DFT results

gas-phase reaction SiH3(OSiMe3) → SiH2 + SiMe3(OH); CCSD(T)//PBE0-D3(BJ) (remark: not checked against measurements); enthalpy of activation at 298 K (one step) 337.6 kJ/mol
gas-phase reaction Ru(C4H6)(CO)3 → Ru(CO)3 + butadiene, C4H6: butadiene; PBE0-D3(BJ); closest Ru···C distance to the leaving ligand in the undissociated reactant 2.184 Å; d_max(Ru-C) to the leaving ligand in the reactant 2.201 Å; total Wiberg-Mayer bond index to the leaving ligand 1.51; Σq_Bader over the atoms of the leaving ligand, reactant state -0.30 e; De to unrelaxed fragments 527 kJ/mol
an isolated pair of neutral V and Os atoms, lowest electronic state found, the interaction energy over the bare nuclei's repulsion; scalar-relativistic r²SCAN (remark: not checked against measurements); φ(r = 0.7 Å) 0.0188; φ(r = 0.8 Å) 0.0120; φ(r = 0.9 Å) 0.00776
the gas-phase dissociative ionization e⁻ + SnMe3(CH2tBu) → SnMe3 + CH2tBu⁺ (rearranged) + 2 e⁻; r²SCAN-D4//ωB97X-D3(BJ) (remark: not checked against measurements); thermodynamic threshold energy at 0 K 9.04 eV
gaseous ZrF(OH)2⁻, singlet, anion of: fluorodihydroxozirconium; ωB97X-D3(BJ); Hirshfeld partial charge on zirconium 0.02 e; Hirshfeld partial charge on fluorine -0.35 e; minimum Hirshfeld charge of any OH ligand -0.36 e; most positive Hirshfeld partial charge on a single hydroxide ligand -0.31 e
SiBrI adsorbed on Si-terminated C49-TiSi2(021) (axes a < c < b); RPBE//rev-vdW-DF2 (remark: the same calculation in rev-vdW-DF2 missed its lab check); E_f (vs. HBr(g), SiH4(g), HI(g), H2(g)) -1.33 eV
amorphous HfO2 with 6.7 OH per nm², reaction O-[C5H13O2Si]* + Hf(OtBu)4 → O-Hf(OtBu)3* + [C5H13O2Si]OtBu* (Hf(OtBu)4 = tetrakis(tert-butoxo)hafnium) at a full inhibitor layer of trimethoxy(propyl)silane (bound by Si(nPr)(OMe)3 + H* → SiC5H13O2* + CH4O; 2.5 per nm²), less one molecule per cell,, 1.19 nm² cell, gas at 10 Pa; transition-state theory on optB88-vdW//r²SCAN+rVV10 (remark: not checked against measurements; an unconfirmed saddle; crowded by its periodic images; one patch of a glass that a learned potential made; with estimated vibrations); log10 of the rate constant from the adsorbed state in s⁻¹ at 250 °C -10.4
β-Si3N4(0001) with 6.0 NH2 and 6.0 NH per nm², reaction N-H* + SiMe3(OMe) → N-SiMe3* + MeOH (first ligand exchange), 1.50 nm² cell; r²SCAN+rVV10; TS distance between the H and O atoms that become bonded 1.83 Å; TS distance between the Si and N atoms that become bonded 1.84 Å; d(N–H) at the TS (bond cleaved) 1.04 Å; d(Si–O) at the TS (bond cleaved) 2.55 Å; νi(TS), lower bound 109 cm^-1
O vacancy holding two H in amorphous In-Ga oxide (In:Ga = 1:1), mean over sites; HSE06 (relaxed in HSE06) + transition-state theory with r²SCAN prefactors (remark: a learned potential made the glass; not checked against measurements; a larger cell would probably lower r2SCAN's barrier at some sites); log10 of the lowest-barrier hop rate per second, two H on metals → H2, charge 0, 100 °C -6.0; log10 of the lowest-barrier hop rate per second, two H on metals → H2, charge 0, 250 °C -0.4; log10 of the lowest-barrier hop rate per second, two H on metals → H2, charge 0, 400 °C 2.7
Ga-Zn-O in the amorphous phase (Ga:Zn at. ratio 1:2), O atom (bonded to 2 Ga and 1 Zn; 3.93 Å from the defect) at interstitial H (charge +1; as a hydroxyl; nearest metals Ga at 2.4 Å, Zn at 2.5 Å, Zn at 2.6 Å, Ga at 2.8 Å and Zn at 3.1 Å); r2SCAN meta-GGA (remark: such values missed their lab check; a learned potential made the glass); electric quadrupole coupling constant C_Q of the O-17 nucleus 4.92 MHz; quadrupolar asymmetry 0.53
the gas-phase reaction AsCl2(OiPr) → AsCl2 + OiPr; r²SCAN-D4//PBE0-D3(BJ) (remark: not checked against measurements); enthalpy of bond dissociation at 298 K 298.8 kJ/mol
gas-phase silylation reaction AlCl3 + Si2H6 → Al(SiH3)Cl2 + SiH3Cl; ωB97X-D3(BJ); r(Al–Cl) of the reacting bond in the first reactant 2.07 Å; BO_Mayer(Al–Cl) of the reacting bond in reactant 1 1.27; Hirshfeld atomic charge on aluminum in reactant 1 0.54 e; second-reactant Si-Si bond length for the bond that reacts 2.33 Å; Si-Si Mayer bond order (reacting bond, second reactant) 0.95; Si Hirshfeld charge (reaction site, second reactant) 0.2 e
CCHCHCHC adsorbed on Al-terminated Al3Ti(110); rev-vdW-DF2 (remark: this method missed its lab check); formation energy referenced to gas-phase CH4 and H2 6.20 eV
gaseous BH2⁻, triplet, anion of: boron dihydride; ωB97M-V//ωB97X-D3(BJ) (remark: a ground state's spin is unsure); singlet–triplet splitting ΔEST (singlet minus triplet, no ZPE) 0.00 eV
HNEtMe adsorbed on amorphous SiO2 with 4.1 OH per nm², coverage 0.69 per nm², intact; RPBE-D3//r²SCAN+rVV10 (remark: the same calculation in r2SCAN+rVV10 missed its lab check; one small patch, and a learned potential made the glass; the surface is metastable, as it has a lower form; at best metastable, as a reacted form is lower in r2SCAN+rVV10); binding energy to the surface (negative if bound) -1.01 eV
amorphous InGaZnO_x (In/Ga/Zn molar ratio 4/1/1), O atom (of those within 4 Å) whose 1s level changes most at an O vacancy (charge +2); r²SCAN with half a core hole (remark: such values missed their lab check; a learned potential made the glass; some sites include a lasting rearrangement of the glass); centroid of the O K-edge X-ray absorption spectrum between 528 and 548 eV, broadened by 1 eV, aligned to the experimental peak of ZnO and averaged over the 3 sites where O is coordinated by 2 In, 1 Ga and 1 Zn 538.54 eV; centroid of the O K-edge X-ray absorption spectrum between 528 and 548 eV, broadened by 1 eV, aligned to the experimental peak of ZnO and averaged over the 3 sites where O is coordinated by 3 In 538.21 eV; avg. O K-edge XAS ΔE_onset (16 sites, ref. same atom without defect) -0.35 eV; edge-onset shift ΔE in the O K-edge absorption spectrum versus the same atom in the defect-free host, lowest of 16 sites -1.23 eV; shift of the O K-edge absorption threshold with respect to the same atom in the absence of the defect, maximum across 16 sites 0.36 eV; 1σ(ΔE_onset) for O K-edge absorption over 16 sites 0.40 eV
gaseous NiHF, name: fluorohydridonickel; B2GP-PLYP-D3(BJ)//ωB97X-D3(BJ) (remark: not checked against measurements; not a one-electron transition, so may not be a spectrum's first strong band); vertical ionisation energy (VIE) 11.75 eV
near-interface oxygen vacancy in a-Al2O3/a-In3GaZn2O8, 0.6 Å into the amorphous In3GaZn2O8 from interface 2, total charge +1, reaction: H in the O vacancy → the vacancy + H on a nearby anion; HISS + transition-state theory with a kT/h prefactor (remark: one path at one site in one model; not checked against measurements); log₁₀ of the forward reaction rate (s⁻¹) including zero-point energy at 125 °C -9.6; log₁₀ of the forward reaction rate (s⁻¹) including zero-point energy at 400 °C -0.2
the reaction CHCCHCHCC* → CCCHCHCC* + H* on Mo(111); rev-vdW-DF2 (remark: this method missed its lab check); reaction barrier measured from the adsorbed reactant 0.54 eV
regular Al-O bond near the a-Al2O3/a-InGaZnO4 interface, 0.3 Å into the amorphous InGaZnO4 from interface 1, total charge 0, reaction: among the atoms of Al-O + HF, a step that breaks In-O, In-O, In-O, In-O, In-O, O-Al and O-H and forms In-F, In-O, In-O, In-O, In-O, O-Al and O-H; HISS + transition-state theory with a kT/h prefactor (remark: one path at one site in one model; a more direct path may be much lower; may include a change elsewhere in the stack; not checked against measurements); log₁₀ of the forward reaction rate (s⁻¹) including zero-point energy at 125 °C -11.1; log₁₀ of the forward reaction rate (s⁻¹) including zero-point energy at 400 °C -1.0; log10 of the ZPE-corrected reverse rate constant in s⁻¹ at 125 °C -9.4; log10 of the ZPE-corrected reverse rate constant in s⁻¹ at 400 °C 0.0
AlMe2Cl adsorbed on TiN(111), with a full layer of NH in the places of the next N, coverage 1.08 per nm², intact; r²SCAN+rVV10 (remark: not checked against measurements; an idealized termination; a bond of the surface opens); adsorption energy relative to half a free dimethylaluminium chloride molecule, [AlMe2Cl]2 -0.78 eV
amorphous Ga-Zn oxide (Ga:Zn = 1:1), Zn atom (bonded to 5 O; 3.99 Å from the defect) at an O vacancy holding one H (charge -1; as H on metal; the missing O was bonded to 2 Ga and 2 Zn; nearest metals Ga at 1.3 Å, Zn at 1.8 Å, Zn at 2.1 Å, Zn at 3.2 Å and Zn at 3.4 Å); r2SCAN meta-GGA (remark: such values missed their lab check; a learned potential made the glass; metals trap two of the electrons, and in HSE06 such forms are almost never as stable as charge +1); electric quadrupole interaction constant C_Q(⁶⁷Zn) 15.4 MHz; quadrupolar asymmetry 0.39
polar orthorhombic (space group No. 29) HfO2 with Zr on 75% of cation sites, the dopants arranged to fill adjacent cation planes normal to c in turn, stress-free, Zr24Hf8O64 cell, single domain, axis 1 the long one and 3 along the polarization as counted from fluorite; HSE06 hybrid DFT (remark: not checked against measurements); e33 -1.38 C m⁻²; e31 -1.96 C m⁻²; e32 -1.68 C m⁻²; e15 -0.32 C m⁻²; e24 0.62 C m⁻²
TaN (P-6m2), O hopping between interstitial positions, at the highest saddle for diffusion in three dimensions, O next to 1 N and 3 Ta; r2SCAN meta-GGA; minimum O-N distance 1.67 Å; minimum O-Ta distance 1.91 Å; d(O–nearest ideal N site) 1.06 Å; oxygen hopping distance 1.78 Å
amorphous InGaZnO4 of low density (4.75 g/cm³), O atom (neighbours Ga at 1.85 Å (which has 4 O), Zn at 1.94 Å (4 O), In at 2.17 Å (5 O), In at 2.31 Å (5 O)), defect-free, quenched sample 4, 1 eV broadening, energy scale calibrated to ZnO's measured peak; r²SCAN with a full core hole (remark: such values missed their lab check; a learned potential made the glass); photon energy at which the O K-edge absorption cross section first reaches 0.25 Mb 532.58 eV; E_centroid (O K-edge XAS, 528–548 eV) 538.57 eV; O K-edge NEXAFS peak position (1st of 2) 534.3 eV; O K-edge absorption peak energy (2nd of 2 peaks) 537.3 eV
MoI2/MoSi2(10-11) (hexagonal phase, Si termination); rev-vdW-DF2 (remark: this method missed its lab check); formation energy relative to Mo(s), HI(g) and H2(g) -2.44 eV
a free-standing (001) film of 6 cation layers cut from tetragonal (P42/nmc) Hf0.5Zr0.5O2, indexed on a 3.6 × 3.6 × 5.2 Å cell, Hf and Zr in alternate planes, 1×2 cell, bare; r²SCAN+rVV10 (remark: not checked against measurements; it may have no barrier to the lower form; only metastable; the k-mesh can miss a band edge); average bulk-based EA of the two surfaces 3.41 eV
gas-phase ion-pair dissociation e⁻ + TiF2(OH)2 → TiF(OH)2⁺ + F⁻ + e⁻; r²SCAN-D4//ωB97X-D3(BJ) (remark: not checked against measurements); thermodynamic threshold energy at 0 K 10.44 eV
the reactant complex of the gas-phase oxidative addition CoCp(CO) + SiH2Cl2 → CoH(SiHCl2)Cp(CO), triplet; ωB97M-V//ωB97X-D3(BJ) (remark: not checked against measurements); 298 K enthalpy referenced to the isolated reactants -16.1 kJ/mol
gaseous GaMe2(iBu)⁺, doublet, cation of: isobutyldimethylgallium; ωB97X-D3(BJ); shortest center-to-ligand Ga-C distance 1.928 Å; largest Ga–C separation between centre and ligand 2.281 Å; narrowest C–Ga–C angle 103 degrees; largest ∠C–Ga–C 153 degrees
bare α-Al2O3(0001), recoil ejection of O from the surface, kick along the outward normal to the O atom, which has 3 O-Al bonds to the surface and lies 0.14 Å below the highest atom, 1.37 nm² cell at 0 K; r²SCAN molecular dynamics (remark: not checked against measurements); threshold recoil energy 13.8 eV; threshold recoil energy as a multiple of the removal energy without relaxation 1.47
perovskite BaTiO3 with 6 Ca for Ba in 8 formula units, one quasi-random cell, stress-free, space group P42mc, pseudocubic axes a ≤ b ≤ c; PBEsol on r²SCAN+rVV10 geometries (remark: not checked against measurements); mean Z*aa(Ti) 6.72 e; avg. Ti Born effective charge (BEC, bb component) 6.72 e; mean titanium Born dynamical charge along c 5.80 e; mean Z*aa(O) -3.10 e; avg. O Born effective charge (BEC, bb component) -3.10 e; mean oxygen Born dynamical charge along c -2.81 e